Q: What does r2SCAN on HSE06 geometries give for Zn on Si's site next to interstitial Cr in diamond cubic Si (space group Fd-3m) (charge -1, spin 5/2, about C3v symmetry, nucleus: Si with 4 Si at 2.36 Å, 4.53 Å from the atom with the most spin, mean of 3 alike) (remark: the isotropic part lacks core polarization)?
A: The isotropic ²⁹Si hyperfine coupling a is -4.62 MHz and the axial ²⁹Si hyperfine coupling b (A∥ = a + 2b) is -0.12 MHz.

Q: What does DD-PBE0 on HSE06 geometries give for Mo on Si's site in 4H-SiC (space group P63mc) (4H polytype, charge -1, spin 3/2, on the quasi-cubic site of Si, about Cs symmetry, nucleus: Si with 4 C at 1.85 to 1.92 Å, 3.12 Å from the atom with the most spin) (remark: the isotropic part lacks core polarization)?
A: The isotropic ²⁹Si hyperfine coupling a is -16.1 MHz and the axial ²⁹Si hyperfine coupling b (A∥ = a + 2b) is -0.72 MHz.

Task: estimate the r2SCAN on HSE06 geometries result for the Ga-Ge pair (Ga_Si–Ge_Si) in alpha-quartz SiO₂ (charge +1, spin 1, about C1 symmetry, nucleus: Si with 4 O at 1.58 to 1.70 Å, 3.57 Å from the atom with the most spin) (remark: the isotropic part lacks core polarization).
Answer: isotropic ²⁹Si hyperfine coupling a 14.6 MHz and axial ²⁹Si hyperfine coupling b (A∥ = a + 2b) 0.27 MHz

Task: estimate the DD-PBE0 on HSE06 geometries result for Nb on Si's site in beta-Si3N4 (space group P63/m) (charge 0, spin 1/2, about Cs symmetry, nucleus: Si with 4 N at 1.70 to 1.73 Å, 3.2 Å from the atom with the most spin) (remark: the isotropic part lacks core polarization).
Answer: isotropic ²⁹Si hyperfine coupling a -29.2 MHz and axial ²⁹Si hyperfine coupling b (A∥ = a + 2b) -2.06 MHz

Task: estimate the DD-PBE0 on HSE06 geometries result for Si on Ga's site next to a vacancy of Ga in zinc-blende GaP (space group F-43m) (charge 0, spin 1, about Cs symmetry, nucleus: Si with 4 P at 2.23 to 2.30 Å, part of the defect, 4.55 Å from the atom with the most spin) (remark: the isotropic part lacks core polarization).
Answer: isotropic ²⁹Si hyperfine coupling a 3.26 MHz and axial ²⁹Si hyperfine coupling b (A∥ = a + 2b) 0.17 MHz

Task: estimate the HSE06 result for the Si-vacancy pair (Si_B–V_N) in hexagonal BN (at the measured lattice, charge +1, spin 1/2, about C2 symmetry, nucleus: Si with 2 N at 1.71 Å, part of the defect, 2.21 Å from the atom with the most spin) (remark: the isotropic part lacks core polarization).
Answer: isotropic ²⁹Si hyperfine coupling a 135 MHz and axial ²⁹Si hyperfine coupling b (A∥ = a + 2b) -22.6 MHz

Task: estimate the PBEsol on HSE06 geometries result for the Si-Si pair (Si_Al–Si_Al) in theta-Al₂O₃ (charge -1, spin 1/2, on the Al site with 4 O at a mean 1.77 Å and the Al site with 6 O at a mean 1.93 Å, about Cs symmetry, nucleus: Si with 3 O at 1.67 to 1.70 Å and 1 Si at 2.23 Å, part of the defect and with the most spin) (remark: this charge is never the stable one; the isotropic part lacks core polarization).
Answer: isotropic ²⁹Si hyperfine coupling a -95.7 MHz and axial ²⁹Si hyperfine coupling b (A∥ = a + 2b) -16.5 MHz

Q: What does DD-PBE0 on HSE06 geometries give for the Si-Si pair (Si_Hf–Si_Hf) in zircon-type HfSiO₄ (charge +2, spin 1, about C1 symmetry, nucleus: Si with 4 O at 1.60 to 1.71 Å, part of the defect, 7.06 Å from the atom with the most spin) (remark: the isotropic part lacks core polarization)?
A: The isotropic ²⁹Si hyperfine coupling a is -0.01 MHz and the axial ²⁹Si hyperfine coupling b (A∥ = a + 2b) is -0.05 MHz.